Compound  Space group  Case  Functional  Remark  Result
monoclinic Bi₂In₂Ni₃  C2/m, No. 12  (0 0 1) surface plane, 10.5 Å film  GGA-PBE  -  electronic DOS in a window of about ±0.2 eV centered on the Fermi energy 0.519 states/eV per atom
γ-zirconium monohydride  P4₂/mmc, No. 131  (1 0 1) surface plane, 8.2 Å film  GGA-PBEsol  -  electronic DOS in a window of about ±0.2 eV centered on the Fermi energy 0.870 states/eV per atom
orthorhombic SnZnTi₂  Pmmm, No. 47  (1 1 0) surface plane, 11.8 Å film  GGA-PBEsol  -  electronic DOS in a window of about ±0.2 eV centered on the Fermi energy 1.057 states/eV per atom
orthorhombic platinum silicide  Pnma, No. 62  (0 0 1) surface plane, 5.9 Å film  LDA  -  electronic DOS in a window of about ±0.2 eV centered on the Fermi energy 0.534 states/eV per atom
Cr3Fe2  C2/m  (100) surface, 17.1 Å film  LDA  -  electronic DOS in a window of about ±0.2 eV centered on the Fermi energy 1.335 states/eV per atom; spin polarization near the Fermi level 5.95 %; largest atomic spin magnetic moment 1.409 μ_B
trigonal MoHfCN  P3m1, No. 156  -  GGA-PBEsol  -  electronic DOS in a window of about ±0.2 eV centered on the Fermi energy 0.354 states/eV per atom; Fermi-surface average of vF 3.592 10⁵ m/s
Na3As-type rubidium arsenide  -  (0001) surface plane, 21.8 Å film  WC  doubtful  electronic DOS in a window of about ±0.2 eV centered on the Fermi energy 0.097 states/eV per atom
Fe2CoNi  Cmcm  -  GGA-PBEsol  -  electronic DOS in a window of about ±0.2 eV centered on the Fermi energy 0.904 states/eV per atom; spin polarization near the Fermi level -64.99 %; largest atomic spin magnetic moment 2.728 μ_B
monoclinic CoRuSi₂  P2₁, No. 4  (0 0 1) surface plane, 13.7 Å film  GGA-PBEsol  -  electronic DOS in a window of about ±0.2 eV centered on the Fermi energy 0.529 states/eV per atom; spin polarization near the Fermi level -6.47 %; largest atomic spin magnetic moment 0.515 μ_B
orthorhombic AgW₃  Cmmm, No. 65  (0 1 0) surface plane, 8.8 Å film  PW91  -  electronic DOS in a window of about ±0.2 eV centered on the Fermi energy 0.832 states/eV per atom
monoclinic WGeSi  C2/m, No. 12  -  GGA-PBEsol  -  electronic DOS in a window of about ±0.2 eV centered on the Fermi energy 0.165 states/eV per atom
monoclinic SnCu₂Ag  P2₁/m, No. 11  (0 1 0) surface plane, 9.0 Å film  GGA-PBEsol  -  electronic DOS in a window of about ±0.2 eV centered on the Fermi energy 0.286 states/eV per atom